DFT results

Compound & Symmetry & System & Theory & Result \\
\hline
hexagonal NSnTi$_2$ & P6$_3$/mmc, #194 & neutral N vacancy defect, 32-atom simulation cell, with respect to the elemental phases & r2SCAN+SOC & defect formation energy 4.11 eV \\
Ir2Pd3 & R-3m & (10-11) surface, 7.1 Å film & PBEsol & work function 5.20 eV \\